{"formula": "spinel Ga2O4Zn", "sg": "Fd-3m", "case": "+3.6% [111] uniaxial strain, lateral dimensions fixed", "xc": "LDA", "calculated electronic band gap [eV]": 2.24}
{"formula": "AlAs3Ga5P3", "sg": "Cm", "case": "+2% [100] uniaxial strain, lateral dimensions fixed", "xc": "HSE06@PBE", "calculated electronic band gap [eV]": 1.76}
{"formula": "AlN", "sg": "F-43m", "xc": "GW (G0W0 from PBE)", "calculated electronic band gap [eV]": 4.63, "experimental value": "band gap 5.34 eV (zincblende)"}
{"formula": "CdMg3S4", "sg": "P-43m", "case": "-4.5% equibiaxial strain in (111)", "xc": "LDA", "calculated electronic band gap [eV]": 2.38}
{"formula": "Na2S3", "sg": "Cmc21", "xc": "GGA-PBEsol", "calculated electronic band gap [eV]": 1.16}
{"formula": "KMgSb", "sg": "P4/nmm", "case": "in the KMgBi lattice", "xc": "HSE06", "calculated electronic band gap [eV]": 1.89}
{"formula": "AuSSbSe", "sg": "R3m", "case": "under 1 GPa", "xc": "HSE06@PBE", "calculated electronic band gap [eV]": 0.86}
{"formula": "AgORb", "sg": "I4/mmm", "xc": "HSE06", "calculated electronic band gap [eV]": 2.76}